With r2SCAN+rVV10, we obtain for the reaction B-N + H2 → B-H + H-N of one molecule with one B-N bond in sp²-bonded amorphous phase of BN (in the activated complex formed at one typical 1.44 Å bond, where the attacked B has 3 N ligands and the departing N binds 3 B at 110° and 119° to that bond) (remark: the glass is a bond-switching model; other bonds change too) an imag. freq. (rest of host fixed) of 1230 1/cm, a B–N distance for the scissile bond (attacked to departing atom) of 1.65 angstrom, a distance between the attacked B and the attacking H of the molecule of 1.29 angstrom, a d(H_attacking–H_transferred) of 1.00 angstrom and a distance between the leaving-group nitrogen and the transferring hydrogen of 1.43 angstrom.